DFT results

corundum-type Ga2O3, (10-11) facet
functional: r2SCAN meta-GGA
surface energy: 1.62 J/m²

CuBe2GaSe4 (I-4), (102) surface
functional: r²SCAN+rVV10
surface energy: 0.64 J/m²

trigonal Ti8Al4CN3 (P-3m1)
functional: r²SCAN+rVV10
density: 4.29 g cm⁻³
ΔE vs. competing phases: 3 meV per atom
E_coh per atom: 5.97 eV per atom
Fermi-level density of states: 0.45 per eV per atom

YAP (YAlO3)
functional: HSE06 hybrid DFT
calculated min. direct gap: 7.46 eV
calculated band-gap energy (incl. SOC): 7.42 eV
density: 5.37 g cm⁻³
ΔE vs. competing phases: 7 meV per atom
lab value: density 5.35 g/cm³ (orthorhombic, single crystal, undoped)

MgHgSi2P4 (I-4)
functional: r2SCAN meta-GGA
cell volume per atom: 21.0 Å³/atom

Cd2ZnTe3 (Imm2)
functional: r²SCAN+rVV10
cell volume per atom: 32.3 Å³/atom

SrGeTeO6 (P312)
functional: r2SCAN meta-GGA
calculated min. direct gap: 4.22 eV

rhombohedral Sc2BiSe (R-3m)
functional: r²SCAN+rVV10
Drude plasma frequency for E ∥ a: 4.04 eV
unscreened plasma frequency along b: 4.04 eV
plasma energy along the c direction: 2.92 eV
maximum directional plasma frequency ωp,max: 4.04 eV

monoclinic La2SnTe (C2/c)
functional: r²SCAN+rVV10
cell volume per atom: 34.9 Å³/atom

rhombohedral CdIn4P4S (R3m), temperature: 300, grain: 20
functional: Boltzmann equation in r²SCAN+rVV10
lattice thermal conductivity (κxx + κyy + κzz)/3 at 300 K (r2SCAN, BTE): 20.25 W/(m·K)
worst-direction phonon thermal conductivity kph at 300 K (Boltzmann transport, r2SCAN): 15.76 W/(m·K)
κL,max/κL,min at 300 K (r2SCAN, BTE): 1.43
mean ratio of phonon line width to phonon frequency at 300 K (DFT-BTE, r2SCAN): 0.44 %
proportion of κL due to wave-like phonon tunnelling at 300 K (Boltzmann equation, r2SCAN): 0.41 %
average κ_lat (r2SCAN+vdW, 300 K, grain size 20 nm): 3.387 W/(m·K)

trigonal HfTa3C2 (P-3m1)
functional: r2SCAN meta-GGA
enthalpy of formation: -0.69 eV per atom

Lu6Mn23 (Fm-3m)
functional: r2SCAN meta-GGA
shear modulus G: 66 GPa
Young's modulus E: 152 GPa

orthorhombic RaNb8O14 (Pbam)
functional: r2SCAN meta-GGA
K0: 191 GPa

tetragonal TiGe2O6 (P42/mnm)
functional: r²SCAN+U
enthalpy of formation: -2.35 eV per atom

chalcopyrite BeSnP2
functional: strained cells' stresses (r²SCAN+rVV10)
longitudinal elastic stiffness given to AMSET: 154 GPa

Mg2AsN3 (Cmc21)
functional: r2SCAN meta-GGA
cell volume per atom: 12.0 Å³/atom

orthorhombic Pr4Mg5Ge6 (Cmc21)
functional: r2SCAN meta-GGA
cell volume per atom: 23.9 Å³/atom

Sc2Ge2O7 (P21/c), (011) surface
functional: r2SCAN meta-GGA
surface energy: 1.13 J/m²

trigonal Y2ZrN3 (P-3m1)
functional: r2SCAN meta-GGA
electrical resistivity of a square nanowire 8 nm wide at 300 K (r2SCAN, with any SOC correction): 36.0 μΩ·cm
Drude relaxation time at 300 K (r2SCAN, with any spin-orbit correction): 10.6 fs
r2SCAN Ziman electron-phonon resistivity at 77 K, SOC-corrected where applicable: 1.32 μΩ·cm
unscreened plasma frequency (r2SCAN, spin-orbit corrected where applicable): 4.68 eV
temperature coefficient of the phonon-limited resistivity at 300 K: 0.464 % per K
resistivity anisotropy ρ_max/ρ_min (r2SCAN, with any spin-orbit correction): 1.86

orthorhombic ZnSiN2 (Pna21), (110) surface
functional: r2SCAN meta-GGA
valence band maximum below the vacuum level: 5.04 eV

Ba3IrO7 (P4/mbm), (110) surface
functional: r2SCAN meta-GGA
remark: perhaps lowered by a distortion
surface energy: 0.56 J/m²

triclinic Mn3Fe4(PO4)6 (P-1)
functional: r²SCAN+U
K0: 119 GPa

triclinic Zr2MoO6 (P-1)
functional: r²SCAN+U
remark: without scattering by spins
a-axis lattice thermal conductivity κ_lat at 300 K (r2SCAN+U, phonon BTE): 23.12 W/(m·K)
κ_lat,b (300 K, BTE, r²SCAN+U): 13.64 W/(m·K)
phonon thermal conductivity in the c direction at 300 K from the BTE with r2SCAN+U force constants: 17.16 W/(m·K)
lattice thermal conductivity along the most conductive direction at 300 K (BTE, r2SCAN+U): 23.12 W/(m·K)
κl,avg (300 K, isotopically pure, BTE, r²SCAN+U): 18.11 W/(m·K)

trigonal BaNi2F6 (P-31m), (11-22) facet
functional: r²SCAN+U
remark: perhaps lowered by a distortion
surface energy: 0.60 J/m²